Simulation summary

SnFe2Zr in No. 225 / r2SCAN meta-GGA (remark: doubtful: a missing or small moment may come from starting with too little spin, or none) / volume: 14.9 Å³/atom
CBrN in No. 107, at 4 gigapascals / HSE06+D3 / volume: 20.3 Å³/atom